1. AlN (aluminum nitride), Fe_Al, charge 0, spin 5/2, about C3v symmetry, nucleus: N with 4 Al at 1.89 to 1.90 Å, 3.07 Å from the atom with the most spin: r2SCAN on HSE06 geometries e²Qq/h (¹⁴N) 0.02 MHz, spin-up minus spin-down electron count in the atom's Voronoi cell 0.009 electrons